Calculated properties

Crystal & Space group & Case & Method & Log10 of H's tracer diffusion coefficient (or its upper limit) at 600 K with 2% of its sites empty, in dynamics under a potential corrected by DFT [cm²/s] & Log ionic conductivity of H (or its upper limit) at 600 K with 2% of its sites empty [log₁₀ of S/cm] & Activation energy of H's diffusion with 2% of its sites empty, in dynamics under a potential corrected by DFT [eV] \\
\hline
orthorhombic NaMgH$_{3}$ (sodium magnesium hydride) & Pnma & element: H, temperature: 600, vacancies: 2 & PET-MAD corrected by r²SCAN, by classical dynamics & -5.97 & -0.70 & 0.25 \\